Simulation summary

* NiAs-type TiS: r²SCAN (remark: doubtful: it includes the strain energy of another functional's geometry) total energy with respect to the R-3m structure -75.54 meV per atom
* ordered Si0.5Ge0.5 (P63/mmc, #194): r²SCAN+SOC (remark: doubtful: it includes the strain energy of another functional's geometry) total energy with respect to the R-3m structure 461.9 meV per atom
* CaSi2 (Fm-3m, #225): SevenNet-l3i5 (machine-learned potential) total energy with respect to the R-3m structure 889.4 meV per atom